With r2SCAN+rVV10, we obtain for iodoethane adsorbed on a-Si₃N₄ with an areal density of 4.3 per nm² for NH₂ and 4.3 per nm² for NH (supercell area of 1.16 nm²) (remark: one patch of a glass that a learned potential made; the slab has a lower form) a shortest I–H distance between the molecule and the surface (I in the molecule, H in the surface) of 2.89 Å and a Q_Bader(adsorbate) of -0.01 e.